* LiMgH3 (R-3): r2SCAN formation energy -0.3 eV per atom
* LaAu3C3 (C2/m): r2SCAN volume 18 Å³ per atom